Computed values

Si(100)-(2×1):H with one H on each dimer atom, etch step (*Si)2(*SiH)Si(OH) + OH(g) → Si-O-Si, with the radical bridging the two atoms whose bond has parted (OH• breaking the Si-Si dimer bond), 1.18 nm^2 surface supercell / r2SCAN+rVV10 (remark: its electronic state is in doubt) / ΔZPE of reaction (separated reactants → product): 0.18 eV